DFT-PBEsol predicts that O6Ti3V [R3] (+1.5% uniaxial strain along [11-20]) (remark: doubtful: the average over energy may be far from the value at the Fermi level itself, and can even change the other way) has an electron spin polarization in an energy window around EF of -41.07 %.

DFT-PBEsol predicts that BiGaRu3Y [P-6m2] (remark: doubtful) has an electron spin polarization in an energy window around EF of -11.99 %.